* Ga3Rh3Fe3Ti2Hf [Imm2, no. 44], keeping the HfTi2Fe3Co3Ga3 lattice: HSE06 (remark: doubtful) calculated direct band gap 0.860 eV